Compound & Space group & Functional & Volume [Å³ per atom] \\
\hline
Ba2CdO2Br2 & C2/m, monoclinic & r2SCAN+rVV10 & 25.4 \\
anti-ThCr2Si2-type La2BiO2 & - & r2SCAN+rVV10 & 23.3 \\
Ba2(PO4)I & P21/c, monoclinic & BEEF-vdW & 23.9 \\
Sc2O2IBr & C2/m & HSE06+D3 & 20.1 \\
Li3GaGeO5 & C2/m, monoclinic & r²SCAN & 8.6 \\
HfTaAl6 & P4/mmm, tetragonal & r²SCAN & 16.3 \\
Cd4BeTe5 & Imm2, orthorhombic & r²SCAN & 32.4 \\
CaTiBr6 & R3, rhombohedral & rev-vdW-DF2 & 30.6 \\